Simulation summary

r2SCAN+rVV10 gives the carbon interstitial in VTe4 (space group No. 124) a binding energy of one added C atom of -2.92 eV, a volume that one added C atom takes up of 0.9 Å³ and a change of the cell's net moment with one C atom added of 1.03 μB.
DFT-r2SCAN gives interstitial C in Zn2Sn2As3N (space group C2) a binding energy of one added C atom of -2.14 eV, a volume that one added C atom takes up of 25.7 Å³ and a change of the cell's net moment with one C atom added of 0.00 μB.
r2SCAN+rVV10 predicts that the carbon interstitial in InGa7Sb8 (space group No. 216) has a binding energy of one added C atom of -4.44 eV, a volume that one added C atom takes up of 24.0 Å³ and a change of the cell's net moment with one C atom added of 0.00 μB.
DFT-r2SCAN gives the carbon interstitial in Zr3Pd4 (space group No. 148) a binding energy of one added C atom of -0.13 eV, a volume that one added C atom takes up of 5.6 Å³ and a change of the cell's net moment with one C atom added of 0.00 μB.
DFT-r2SCAN gives the carbon interstitial in antiperovskite Sc3InN (space group No. 221) a binding energy of one added C atom of -0.53 eV, a volume that one added C atom takes up of 6.5 Å³ and a change of the cell's net moment with one C atom added of 0.00 μB.
DFT-r2SCAN predicts that interstitial C in Sc3GeN2 (space group P63/mmc) has a binding energy of one added C atom of -2.01 eV, a volume that one added C atom takes up of 7.5 Å³ and a change of the cell's net moment with one C atom added of 0.00 μB.
DFT-r2SCAN gives interstitial carbon in Zr3Ta2C5 (space group No. 166) a binding energy of one added C atom of -3.94 eV, a volume that one added C atom takes up of 7.4 Å³ and a change of the cell's net moment with one C atom added of 0.00 μB.
DFT-r2SCAN gives interstitial C in B20 CoSi (space group P213) a binding energy of one added C atom of -4.47 eV, a volume that one added C atom takes up of 11.1 Å³ and a change of the cell's net moment with one C atom added of 0.00 μB.
DFT-r2SCAN gives the carbon interstitial in HgCdTe2 (space group No. 160) a binding energy of one added C atom of -5.03 eV, a volume that one added C atom takes up of 10.0 Å³ and a change of the cell's net moment with one C atom added of 0.00 μB.
DFT-r2SCAN gives the carbon interstitial in Sr3Mg4Si4 (space group No. 71) (remark: with the framework broken) a binding energy of one added C atom of -1.67 eV.
DFT-r2SCAN gives the carbon interstitial in NbPd4Pt4 (space group No. 139) a binding energy of one added C atom of -1.62 eV, a volume that one added C atom takes up of 9.3 Å³ and a change of the cell's net moment with one C atom added of 0.00 μB.
r2SCAN+rVV10 gives the carbon interstitial in MgCdTe2 (space group No. 115) a binding energy of one added C atom of -5.09 eV, a volume that one added C atom takes up of 13.6 Å³ and a change of the cell's net moment with one C atom added of 2 μB.
DFT-r2SCAN predicts that the carbon interstitial in FeCo7 (space group No. 225) has a binding energy of one added C atom of -1.39 eV, a volume that one added C atom takes up of 4.0 Å³ and a change of the cell's net moment with one C atom added of -1.69 μB.
DFT-r2SCAN gives the carbon interstitial in ZrMoN (space group No. 129) a binding energy of one added C atom of -0.83 eV, a volume that one added C atom takes up of 6.6 Å³ and a change of the cell's net moment with one C atom added of 0.00 μB.
DFT-r2SCAN predicts that the carbon interstitial in Pd7Au5 (space group No. 12) has a binding energy of one added C atom of -1.08 eV, a volume that one added C atom takes up of 8.9 Å³ and a change of the cell's net moment with one C atom added of 0.00 μB.
DFT-r2SCAN gives the carbon interstitial in Sc3Ru2Zn (space group No. 123) a binding energy of one added C atom of -0.35 eV, a volume that one added C atom takes up of 12.3 Å³ and a change of the cell's net moment with one C atom added of 0.00 μB.
DFT-r2SCAN gives interstitial carbon in Ti3AlC4 (space group No. 221) a binding energy of one added C atom of 0.58 eV, a volume that one added C atom takes up of 6.2 Å³ and a change of the cell's net moment with one C atom added of 0.00 μB.
DFT-r2SCAN gives the carbon interstitial in lead dioxide (space group No. 62) a binding energy of one added C atom of 2.92 eV, a volume that one added C atom takes up of 41.6 Å³ and a change of the cell's net moment with one C atom added of 0.00 μB.
DFT-r2SCAN gives interstitial C in Co3Ni2 (space group R-3m) a binding energy of one added C atom of -1.03 eV, a volume that one added C atom takes up of 7.7 Å³ and a change of the cell's net moment with one C atom added of -1.85 μB.
DFT-r2SCAN predicts that the carbon interstitial in Y2Zr2N3 (space group No. 12) has a binding energy of one added C atom of 1.42 eV, a volume that one added C atom takes up of -1.7 Å³ and a change of the cell's net moment with one C atom added of 0.00 μB.
DFT-r2SCAN predicts that the carbon interstitial in Fe2GeSi (space group No. 123) has a binding energy of one added C atom of -2.16 eV, a volume that one added C atom takes up of 12.9 Å³ and a change of the cell's net moment with one C atom added of 3.81 μB.
MS2 predicts that the carbon interstitial in Ir2BeGa (space group No. 225) has a binding energy of one added C atom of -3.26 eV, a volume that one added C atom takes up of 7.9 Å³ and a change of the cell's net moment with one C atom added of 0.00 μB.
r2SCAN+rVV10 gives the carbon interstitial in MgCdZn2Se4 (space group No. 121) a binding energy of one added C atom of -5.18 eV, a volume that one added C atom takes up of 13.9 Å³ and a change of the cell's net moment with one C atom added of 2 μB.
DFT-r2SCAN gives the carbon interstitial in Pd6B (space group No. 15) a binding energy of one added C atom of -1.12 eV, a volume that one added C atom takes up of 8.1 Å³ and a change of the cell's net moment with one C atom added of 0.00 μB.